DFT results

* MgVAs2 [P63/mmc]: PET-OMat-S (machine-learned potential) formation energy -0.33 eV/atom
* orthorhombic YNiIr [Imma], 1/1 superlattice: rSCAN (remark: doubtful: it includes the strain energy of another functional's geometry) formation energy -0.68 eV/atom
* hexagonal V4C2AsP [P-6m2], 1/1 superlattice: WC (remark: doubtful: it includes the strain energy of another functional's geometry) formation energy -0.68 eV/atom
* tetragonal FePdNiPt [P4/mmm], 2/2 superlattice: MACE-MPA-0 (machine-learned potential) formation energy -0.11 eV/atom
* rhombohedral Cs2SnBr3Cl3 [R3m], 1/1 superlattice: MS2 (remark: doubtful: it includes the strain energy of another functional's geometry) formation energy -1.57 eV/atom
* HfSeTe, free-standing 2D crystal: LDA (remark: doubtful: it includes the strain energy of another functional's geometry) formation energy -1.01 eV/atom
* BaSrAl8 [P4/mmm], 1 + 1 superlattice: PBEsol formation energy -0.23 eV/atom
* cubic CsSnBr3 [Pm-3m]: PET-OMAD-S (machine-learned potential) formation energy -1.34 eV/atom
* tetragonal K2Cu2MnCdS4 [P-4m2], 1/1 superlattice: PBEsol formation energy -0.68 eV/atom
* rhombohedral HfSn3S8 [R-3m]: LAK (remark: doubtful: it includes the strain energy of another functional's geometry) formation energy -0.80 eV/atom
* hexagonal TaNbCN [P-6m2], 2/2 superlattice: PET-MAD-S 1.6 (machine-learned potential) formation energy -0.89 eV/atom
* rhombohedral Ni3SeS [R3], 1/1 superlattice: PBE (remark: doubtful: it includes the strain energy of another functional's geometry) formation energy -0.28 eV/atom
* tetragonal PrTaTe [P4/nmm]: PET-OMat-S (machine-learned potential) formation energy -0.47 eV/atom
* orthorhombic Fe2Pt3PdNi2 [Pmm2]: PBE formation energy -0.16 eV/atom
* hexagonal InAlO3 [P6_3/mmc]: MACE-MPA-0+D3(BJ) (machine-learned potential) formation energy -2.50 eV/atom
* orthorhombic Sn4SSe2Te [Pmmm]: r2SCAN formation energy -0.35 eV/atom
* rutile VO2: r2SCAN formation energy -2.67 eV/atom [experiment: formation enthalpy = -713 kJ/mol (tetragonal)]
* CoRh [P4/mmm], 1 + 1 superlattice: PET-OMat-S (machine-learned potential) formation energy 0.07 eV/atom
* tetragonal AlInMnNi [P4mm], 3/3 superlattice: PET-OMat-S (machine-learned potential) formation energy -0.19 eV/atom
* AlSb: PBE formation energy -0.18 eV/atom [experiment: formation enthalpy = -50.4 kJ/mol, or -0.261 eV/atom (298 K)]
* TiSe2, free-standing 2D crystal: r²SCAN+D3(BJ) formation energy -1.21 eV/atom
* PtClBr, sheet: SevenNet-0 (machine-learned potential) (remark: doubtful: it includes the strain energy of another functional's geometry) formation energy -0.28 eV/atom
* tetragonal La4BiSbO4 [P4/nmm], 2/2 superlattice: MACE-MPA-0 (machine-learned potential) formation energy -2.83 eV/atom
* Al2VSbO8 [P3m1], 2 + 2 superlattice: MS2 (remark: doubtful: it includes the strain energy of another functional's geometry) formation energy -2.35 eV/atom